Calculations on an O atom (of a hydroxyl; neighbours In at 2.21 Å (which has 6 O), In at 2.25 Å (6 O), In at 2.30 Å (6 O); H at 1.018 Å; 1.02 Å from the defect) at interstitial H (charge +1; as a hydroxyl; nearest metals In at 2.5 Å, In at 2.6 Å, In at 2.6 Å, In at 2.7 Å and Ga at 2.8 Å) in a-InGaZnO (In:Ga:Zn = 4:1:1) with r2SCAN with a full core hole (remark: such values missed their lab check; a learned potential made the glass) yield a shift of the onset of the O K-edge absorption (relative to the same atom without the defect) of 1.73 eV and a shift of the centroid of the O K-edge absorption (relative to the same atom without the defect) of 0.98 eV.
Calculations on heavily zinc-doped GaAlAs₂ (P-4m2) with 12.5% gallium-site substitution (1.4×10²¹ cm⁻³) (chemically ordered alloy, periodic neutral impurities, r2SCAN lattice of the undoped host, spin-orbit coupling neglected) with r²SCAN (remark: not checked against measurements) yield an energy of the conduction valley at Γ relative to the band edge (undoped host) of 0.074 eV, a change on doping in the energy of the conduction valley at Γ relative to the band edge of -0.004 eV, an energy of the conduction valley at 0.94 of the way from Γ to M relative to the band edge (undoped host) of 0.303 eV and a change on doping in the energy of the conduction valley at 0.94 of the way from Γ to M relative to the band edge of -0.048 eV.
Calculations on a surface Al atom (bonded to F and 3 N; 1.7 Å below the adsorbate-free surface's top heavy atom; one of 2 alike) beside intact adsorbed ZrCl4 on AlN(0001), with three F for every four top Al atoms (coverage 1.00 per nm²) with r2SCAN+rVV10 (remark: the slab has an unscreened polarization field; a bond of the surface opens) yield a bond length Al-F of 1.65 Å, a shortest bond length Al-N of 1.91 Å and a longest bond length Al-N of 1.92 Å.
Calculations on interstitial Mg in cubic InAl₃As₄ (P4̄3m) (alloy with an ordered atomic arrangement) with r2SCAN with HSE06 band edges (remark: a lower state may be missing; the guest may have taken a host atom's site) yield a zero phonon line (hole capture at charge 0) of 1.38 eV, a relaxation energy (hole capture at charge 0) of 0.71 eV and an emission width at 300 K (hole capture at charge 0) of 0.45 eV.
With ωB97X-D3(BJ), we obtain for the transition state of the gas-phase protolysis Pt(CH3)3Cp + HI → Pt(CH3)3I + CpH (on the singlet potential energy surface) a H-C distance (forming bond) of 1.28 Å and a H-C Mayer bond order (forming bond) of 0.50.
With HSE06 on r2SCAN geometries, we obtain for a Zn atom (bonded to 4 O; 3.20 Å from the defect) at an O vacancy with one H 3.0 Å away (charge -1; as H on metal; the missing O was bonded to 1 In and 2 Zn; the metals nearest to the vacant site are In at 1.5 Å, Zn at 1.7 Å, Zn at 2.6 Å, Ga at 3.1 Å and Zn at 3.1 Å) in a-InGaZnO (In:Ga:Zn = 1:1:4) (remark: such values missed their lab check; a learned potential made the glass; metals trap two of the electrons, and in HSE06 such forms are almost never as stable as charge +1) a quadrupole coupling C_Q of ⁶⁷Zn of -25.7 MHz.
Calculations on a single Hf adatom at a close-packed step of Ta(110) with PBEsol yield a distance to the nearest Ta atom (at the step's foot) of 2.73 Å, a Bader charge (at the step's foot) of 0.42 e and a magnitude of its Hirshfeld spin moment (at the step's foot) of 0.00 μB.
With optB88-vdW//rev-vdW-DF2, we obtain for CH* dissociation to C* and H* on NiAl(100) terminated by Al (remark: the same calculation in rev-vdW-DF2 missed its lab check) an activation barrier from the adsorbed reactant of 1.49 eV.
With optB88-vdW//rev-vdW-DF2, we obtain for the elementary step MoO₂Br₂* → MoOBr₂* + O* on NH-covered Mo(321) with 12.6 preadsorbed NH per nm² (in-plane cell area 1.11 nm²) (remark: the same calculation in rev-vdW-DF2 missed its lab check on clean surfaces' barriers; the barrier may be far too high, as the top wasn't joined to the reactant; no saddle, as the path falls straight to the products) an energy of the proposed path's top relative to the gas-phase reactant of -3.08 eV.
Calculations on a 4-layer stack of GaS in AbbA CaaC AccA CbbC stacking (stacking written from the bottom layer up, anion sites capitalized) with HSE06 on r2SCAN+rVV10 geometries (remark: not checked against measurements) yield a share of the conduction band minimum on layer 1 from the bottom of 9 %, a share of the conduction band minimum on layer 2 from the bottom of 41 %, a share of the conduction band minimum on layer 3 from the bottom of 41 % and a share of the conduction band minimum on layer 4 from the bottom of 9 %.
Calculations on an O atom (bonded to 2 In, 1 Ga and 1 Zn; 3.57 Å from the defect) at an O vacancy holding one H (charge +1; as H on metal; the missing O was bonded to 2 In, 1 Ga and 1 Zn; nearest metals Ga at 1.8 Å, Zn at 2.1 Å, In at 2.2 Å, In at 2.5 Å and In at 3.4 Å) in a-InGaZnO (In:Ga:Zn = 3:2:1) with HSE06 on r2SCAN geometries (remark: such values missed their lab check; a learned potential made the glass) yield a quadrupole coupling C_Q of ¹⁷O of 2.70 MHz.
Calculations on a pair made of interstitial H and O incorporated on the As sublattice in AlAs (charge 0, atom: As with 4 Al at 2.47 to 2.50 Å, 3.8 Å from the defect) with r2SCAN ΔSCF (remark: such values missed their lab check; one k-point can split like atoms by about 0.3 eV) yield a core-level As 3d binding-energy shift (relative to the perfect crystal) of 0.12 eV, an initial-state part of the As 3d shift (relative to the perfect crystal) of 0.15 eV and a final-state (screening) part of the As 3d shift (relative to the perfect crystal) of -0.03 eV.
With PBEsol ΔSCF on r2SCAN+rVV10 geometries, we obtain for an Ir atom (in a molecule with no bond to the surface; bonded to 9 C) of intact adsorbed (1,3-cyclohexadiene)(methylcyclopentadienyl)iridium on hydroxylated α-cristobalite SiO₂(101) (single silanols, 4.9 OH/nm²) (adsorbate coverage of 0.61 per nm²) (remark: not checked against measurements; less sure for a transition metal in a compound) a core-level Ir 4f7/2 binding-energy shift (relative to Ir bonded to 9 C in gaseous Ir(MeCp)(chd)) of 0.09 eV.
With PBEsol, we obtain for the band of the Si-Al stretch of Al bonded to two Al, C, N and Si (one mode per cell) at the reacting site after the step SiMe3* → SiMe2* + Me* (earlier: SiMe3(NMe2) dissociates at its bond to NMe2) on bare Al(111) (1.1 nm² cell) (remark: not checked against measurements; the product may have lower forms) an infrared intensity (per cell, field normal to the surface) of 0.1 km/mol.
Calculations on Hg incorporated on the Ga sublattice in GaN (q = -1) with PBEsol (partly with r2SCAN force constants) + T-matrix (remark: not checked against measurements; the defect's scattering is probably a little low; a charged defect's resonance can depend on the cell's size; from a small supercell, whose images affect the defect strongly) yield a lowest resonant phonon-scattering frequency (sharp or broad, from the scattering phase shifts) of 2.0 THz.
With r²SCAN, we obtain for cobalt atom replacing rhodium at the Σ3 [11̄0](112) symmetric tilt grain boundary in RhAl of CsCl type (most stable site, solute coverage of 1 atom per 0.87 nm²) a shortest Co-Al distance from the solute of 2.50 Å, a shortest Co-Rh distance from the solute of 2.63 Å, a Bader charge of the Co solute of -1.00 e, a Hirshfeld magnetic moment of the Co solute of 1.39 μB and a Voronoi volume of the Co solute of 13.3 Å³.
Calculations on an ordered monolayer of the carboxylic acid C7H6O2 (R-COOH → RCOO* + ½ H2, R = phenyl) on bare (110)-oriented copper surface with rev-vdW-DF2 (remark: not checked against measurements; a thicker slab binds a little more weakly; a small difference, which magnifies errors) yield a reaction energy per added molecule (on going from 3.19 to 3.72 per nm², negative if favourable) of -1.8 eV and a reaction energy per added molecule (on going from 3.72 to 4.46 per nm², negative if favourable) of -1.8 eV.
With r²SCAN, we obtain for Ir on Ga's site in beta-Ga2O3 (C2/m) (charge 0, on the Ga site with 6 O at 1.94 to 2.07 Å) (remark: such values missed their lab check, which had only other elements) an initial-state Ga 2p binding-energy shift from the perfect crystal (mean over 2 atoms 3.1 Å from the defect's centre, the lower in value of 2 sorts there) of -0.08 eV, an initial-state Ga 2p binding-energy shift from the perfect crystal (mean over 2 atoms 3.1 Å from the defect's centre, the higher in value of 2 sorts there) of 0.02 eV, an initial-state Ga 2p binding-energy shift from the perfect crystal (one atom 3.3 Å from the defect's centre) of 0.02 eV, an initial-state Ga 2p binding-energy shift from the perfect crystal (one atom 3.4 Å from the defect's centre, the lower in value of 2 sorts there) of -0.08 eV and an initial-state Ga 2p binding-energy shift from the perfect crystal (mean over 2 atoms 3.4 Å from the defect's centre, the higher in value of 2 sorts there) of -0.01 eV.
With LC-ωPBE-D3(BJ)/SMD//B3LYP-D4, we obtain for the aqueous cleavage of the Si-O bond of Si(OH)3-OB(OH)3⁻ (a cluster model of borosilicate glass) by HF with H3PO4 (microsolvated by 3 additional H2O, c(preassociated etchant) = 1 mol/L, associative path) (remark: this method missed its lab check; the change with temperature is unreliable) a log10 of the Eyring rate per bond in s⁻¹ (80 °C, 1 mol/L of preassociated etchant) of 3.8 and a log10 of the Eyring rate per bond in s⁻¹ (160 °C, 1 mol/L of preassociated etchant) of 5.4.
Calculations on Hf-site Mg near the a-HfO₂/a-InGaZn₄O₇ interface (within a-HfO₂, 0.7 Å beyond interface 1, first shell of 5 O) with HISS (remark: one site in one model; involves a charge at which the stack's own anions bond to each other; the same calculation in HSE06 missed its lab check) yield an effective correlation energy U (charge 0) of 0.80 eV.
Calculations on an ordered monolayer of the amine C6H7N (R-NH2 → RNH2*, R = phenyl) on bare (111)-oriented gold surface (Γ = 3.43 molecules nm⁻², 1/cell) with rev-vdW-DF2 (remark: this kind of calculation missed its lab check; such tilts were far too large; without the herringbone reconstruction) yield a tilt of the tails from the surface normal of 54 degrees.
With r2SCAN+rVV10, we obtain for a freestanding (101)-oriented tetragonal ZrO₂ (P42/nmc) thin film with a thickness of 6 cation layers (indexed on a 3.6 × 3.6 × 5.2 Å cell, with 2 H2O taken up on each face, doped with 1 Ge for Zr per 45 Å² cell, dopants in the second cation layer) (remark: not checked against measurements) a mean change on doping in the bond vectors of cation layer 1 (counted from the face near the dopants) of 0.50 Å, a mean change on doping in the bond vectors of cation layer 2 (counted from the face near the dopants) of 0.28 Å, a mean change on doping in the bond vectors of cation layer 3 (counted from the face near the dopants) of 0.15 Å, a mean change on doping in the bond vectors of cation layer 4 (counted from the face near the dopants) of 0.05 Å, a mean change on doping in the bond vectors of cation layer 5 (counted from the face near the dopants) of 0.02 Å and a mean change on doping in the bond vectors of cation layer 6 (counted from the face near the dopants) of 0.02 Å.
With PBEsol ΔSCF on r2SCAN+rVV10 geometries, we obtain for a surface Al atom (bonded to 3 O, and to Se of the adsorbate; 0.3 Å above the adsorbate-free surface's top heavy atom) beside intact adsorbed H2Se on bare α-Al2O3(0001) (coverage 0.73 per nm²) (remark: its lab check passed, but had no case like this; its calibration, in a metal, may not carry over; at best metastable, as a reacted form is lower) a core-level Al 2p3/2 binding energy (from the vacuum level of the adsorbate-free surface, calibrated to one measured line) of 78.42 eV.
Calculations on a C atom (bonded to 3 H and Al; 0.3 Å below the adsorbate-free surface's top heavy atom) of intact adsorbed AlMe2(OiPr) on HfO₂ (amorphous, 6.7 surface OH per nm²) (adsorbate coverage of 0.84 per nm²) with PBEsol ΔSCF on r2SCAN+rVV10 geometries (remark: not checked against measurements; one small patch, and a learned potential made the glass) yield a core-level C 1s binding-energy shift (relative to C bonded to 3 H and Al in gaseous AlMe2(OiPr), 1.95 Å from its heavy neighbour) of -2.39 eV.
Calculations on a pair made of Al incorporated on the Ge sublattice and Al incorporated on the Ge sublattice in argutite (GeO₂) (charge 0, spin 1, about Cs symmetry, nucleus: O with 1 Ge at 1.97 Å and 2 Al at 1.98 to 2.02 Å, with the most spin) with HSE06 yield a net p spin on the atom (in its PAW sphere) of 0.683 electrons.
With r²SCAN, we obtain for a pair made of a C vacancy defect and Mg incorporated on the Si sublattice in 4H-SiC (ground-state configuration in each charge state) (remark: not checked against measurements) a relaxation volume (charge 0) of 4.4 Å³, a slope of the formation energy with tensile biaxial strain in the (001) plane (charge 0) of -117 meV/%, a slope of the formation energy with tensile strain under uniaxial stress along [100] (charge 0, minimum over orientations) of -61 meV/% and a slope of the formation energy with tensile strain under uniaxial stress along [100] (charge 0, maximum over orientations) of -39 meV/%.
Calculations on interstitial Ni in amorphous TiSi₂O₆ (charge state q = 0, lowest-energy site per supercell, averaged over supercells) with r2SCAN+rVV10 on r2SCAN geometries (remark: not checked against measurements; a learned potential made the glass; an electronic state is unsure) yield a solution energy (against bulk Ni) of 1.49 eV and a solution energy (against a free Ni atom) of -3.35 eV.
Calculations on Hf on Zr's site in amorphous Cu50Zr50 (mean over sites) with RPBE on r2SCAN geometries (remark: not checked against measurements; a learned potential made the glass; only 1 site gave a value; sites were chosen for an easy hop of the host's atom) yield a binding energy to a neighbouring Zr vacancy (positive if they attract) of -0.06 eV and a barrier to hop into a neighbouring Zr vacancy of 0.41 eV.
Calculations on an O atom (neighbours Ga at 1.86 Å (which has 4 O), In at 2.25 Å (6 O), In at 2.32 Å (6 O)) in InGaZnO₄ (amorphous, quench rate = 270 K/ps) (no defects, quench no. 5, restructured to lower energy, spectral broadening 1 eV, energy calibration based on the experimental peak position of ZnO) with r2SCAN with a full core hole (remark: such values missed their lab check; a learned potential made the glass) yield an onset of the O K-edge absorption (where the cross-section reaches 0.25 Mb) of 531.66 eV, a centroid of the O K-edge absorption (over 528 to 548 eV) of 537.66 eV, a peak energy of the O K-edge absorption (1st of 3 peaks) of 533.4 eV, a peak energy of the O K-edge absorption (2nd of 3 peaks) of 536.0 eV and a peak energy of the O K-edge absorption (3rd of 3 peaks) of 539.4 eV.
Calculations on outward diffusion of N at the stepped Rh(211) surface (the most weakly bound atom of an adsorbed layer of 5.6 N atoms/nm² (4 per cell), with the others left on the surface, from its most stable site up to 2.15 Å deep to that on the surface) with rev-vdW-DF2 (remark: not checked against measurements) yield an overall barrier (without zero-point energy) of 0.24 eV, a zero-point correction to the barrier of -0.03 eV and a rate prefactor (300 °C) of 8.4e+12 s⁻¹.
Calculations on Cu incorporated on the Ti sublattice in anatase TiO₂ (overall spin moment 2 μB when the defect charge is -1, 1 μB when it is -2) with r²SCAN yield a mass-weighted displacement ΔQ between the charge states (-1/-2) of 2.38 amu^½ Å and a largest displacement of an atom between the charge states (-1/-2) of 0.30 Å.
Calculations on an H atom (of a hydroxyl; nearest O at 0.992 and 1.65 Å; its O has Zn at 1.89 Å (which has 4 O), Zn at 1.89 Å (4 O)) at interstitial H (charge +1; as a hydroxyl; nearest metals Zn at 2.3 Å, Ga at 2.4 Å, Zn at 2.5 Å, Ga at 2.7 Å and Ga at 3.2 Å) in amorphous oxide of Ga and Zn in the atomic ratio 2:1 with HSE06 on r2SCAN geometries (remark: such values missed their lab check, which had only other elements; a learned potential made the glass; includes a lasting rearrangement of the glass) yield a quadrupole coupling C_Q of ²H of 0.208 MHz and a field-gradient asymmetry η of 0.09.